Computed values

beta-WB (Cmcm), +1.6% uniaxial strain along [010]
functional: r2SCAN
electronic density of states near the Fermi level (within about 0.2 eV): 0.391 states/eV per atom
average Fermi velocity: 6.801 10⁵ m/s
strain energy E_s: 3.064 meV atom⁻¹
uniaxial stress (tension positive): 5.450 GPa

Ir4Mn5 (I4/mmm), external pressure of 12 GPa
functional: PBEsol
remark: not the ground state
electronic density of states near the Fermi level (within about 0.2 eV): 1.216 states/eV per atom
spin polarization near E_F: 4.22 %
highest spin magnetic moment among all atomic sites: 1.750 μ_B

Cu5Hg (Cmmm)
functional: HSE06
electronic density of states near the Fermi level (within about 0.2 eV): 0.220 states/eV per atom
shear modulus (VRH average): 33.21 GPa
Young's modulus E in the Hill approximation: 90.87 GPa
Voigt-Reuss-Hill Poisson ratio ν_VRH: 0.368
polycrystalline longitudinal sound velocity: 3.872 km/s
transverse sound velocity v_t of the polycrystalline aggregate: 1.768 km/s

NiSbSn (R-3m)
functional: r2SCAN
electronic density of states near the Fermi level (within about 0.2 eV): 0.483 states/eV per atom